Computed values

Calculations on an O atom (of a hydroxyl; neighbours Zn at 2.02 Å (which has 5 O), Zn at 2.08 Å (4 O), In at 2.39 Å (6 O); H at 0.979 Å; 0.98 Å from the defect) at interstitial H (charge +1; as a hydroxyl; nearest metals Zn at 2.4 Å, Zn at 2.5 Å, Zn at 2.5 Å, In at 2.7 Å and Ga at 2.9 Å) in InGaZnO4 in the amorphous state with r2SCAN (remark: not checked against measurements; a learned potential made the glass; without the cell's charged background, about 0.2 eV higher per unit of positive charge; with the core hole its sign may differ) yield an O 1s XPS binding energy shift (initial-state approximation) referenced to the mean of all O sites in the defect-free film of 0.63 eV and an initial-state chemical shift of the O 1s XPS binding energy from the same atom's defect-free value of 1.13 eV.